Simulation summary

[DFT (r2SCAN)] Ba3Al2In4 (C2/m), at 3 GPa: volume per atom = 30.2 Å^3/atom
[rev-vdW-DF2] AsP3 (R3m, no. 160): volume per atom = 19.8 Å^3/atom
[DFT (r2SCAN)] MoAlO2 (R-3m, no. 166): volume per atom = 11.0 Å^3/atom
[DFT (r2SCAN)] PtInPb (P4/nmm): volume per atom = 23.8 Å^3/atom